First-principles data

The reaction Mo(CO)5* + H2 → Mo(CO)5(H2) (which leaves the surface) on TiN(111), with a full layer of O in the places of the next N, and H on one O in three, carrying the product of Mo(CO)6 → Mo(CO)5* + CO (slab cell with a surface area of 0.93 nm²) was studied in r2SCAN+rVV10 (remark: the precursor's own reaction is doubtful), where its Mo–H separation at the saddle point for the bond that forms equals 2.75 Å, its Mo–O separation at the saddle point for the bond that breaks equals 3.54 Å, its lower bound on the imaginary frequency of the transition state equals 186 1/cm and its zero-point energy difference between the transition state and the separated reactants equals 0.09 eV.
The reaction MoCp2H2 → MoH(C5H5)2* + H* (MoCp2H2 = bis(cyclopentadienyl)dihydridomolybdenum) on clean (111) surface of platinum (slab cell with a surface area of 1.07 nm²) was studied in r2SCAN+rVV10 (remark: its electronic state is in doubt), where its Mo–H separation at the saddle point for the bond that breaks equals 2.69 Å and its lower bound on the imaginary frequency of the transition state equals 533 1/cm.